- ordered Hf0.5Zr0.5O2 (Pc), aluminum at the zirconium position (Al_Zr), polar orthorhombic phase, Hf and Zr in alternate (001) planes, charge 0, spin 1/2, about C1 symmetry, nucleus: Hf with 7 O at 2.01 to 2.35 Å, 2.35 Å from the atom with the most spin: HSE06 (remark: a lower, rearranged state exists; the isotropic part lacks core polarization) isotropic ¹⁷⁷Hf hyperfine coupling a -9.81 MHz, axial ¹⁷⁷Hf hyperfine coupling b (A∥ = a + 2b) -0.12 MHz
- gaseous TeO2F, name: fluorodioxotellurium: ωB97M-V without VV10//ωB97X-D3(BJ) dipole moment 3.92 D